{"compound": "θ-Al₂O₃", "system": "vacancy on the aluminum sublattice, charge +1, spin 1, on the Al site with 4 O at a mean 1.77 Å, about C1 symmetry, nucleus: Al with 5 O at 1.79 to 1.95 Å, part of the defect, 3.49 Å from the atom with the most spin", "method": "r²SCAN on HSE06 geometries", "remark": "the state is in doubt; the isotropic part lacks core polarization", "²⁷Al isotropic hyperfine coupling constant [MHz]": -1.74, "²⁷Al anisotropic hyperfine constant b (A∥ = a + 2b) [MHz]": 0.51}
{"compound": "wurtzite AlN", "space_group": "P6₃mc, #186", "system": "nitrogen–aluminum divacancy, charge -1, spin 1/2, about Cs symmetry, nucleus: Al with 4 N at 1.88 to 1.90 Å, 3.02 Å from the atom with the most spin, mean of 2 alike", "method": "HSE06", "remark": "the isotropic part lacks core polarization", "²⁷Al isotropic hyperfine coupling constant [MHz]": 5.97, "²⁷Al anisotropic hyperfine constant b (A∥ = a + 2b) [MHz]": 0.47}